atomic F adsorbed on chlorinated α-Al2O3(0001), with 5.1 terminal Cl and 5.1 bridging OH per nm², coverage 0.73 per nm², reacted: on 1 Al, Cl came loose from the slab, and in the surface 1 Al-Cl bond opened / ωB97M-V//r2SCAN+rVV10 (remark: not checked against measurements; other products may be lower) / reactive adsorption energy from the gas (negative if exothermic): -2.09 eV
AlMe2Cl adsorbed on dried amorphous SiO2, with strained, exposed Si and 1.4 free OH per nm², coverage 0.69 per nm², reacted: split into AlCH3Cl (on O) and CH3 (on Si), 1 Al-C bond opened / HSE06-D3//r2SCAN+rVV10 (remark: the same calculation in r2SCAN+rVV10 missed its lab check; one small patch, and a learned potential made the glass; counts from the monomer, though the vapour can be largely dimers; the surface is metastable, as it has a lower form; other products may be lower) / reactive adsorption energy from the gas (negative if exothermic): -3.81 eV
SiH2 adsorbed on Si(100)-(2×1), with one Cl on each dimer atom, coverage 0.85 per nm², reacted: SiH2Cl (with Cl from the surface, on Si) / HSE06-D3//r2SCAN+rVV10 (remark: not checked against measurements; other products may be lower) / reactive adsorption energy from the gas (negative if exothermic): -2.99 eV
Ga(CH3)3/RuAl(110) (clean surface), coverage 1.00 per nm², reacted: split into GaCH3 (on Ru), CH3 (on Ru) and CH3 (on Al and Ru), 2 Ga-C bonds opened / vdW-DF2 (remark: the same calculation in r2SCAN+rVV10 missed its lab check; other products may be lower) / reactive adsorption energy from the gas (negative if exothermic): -1.30 eV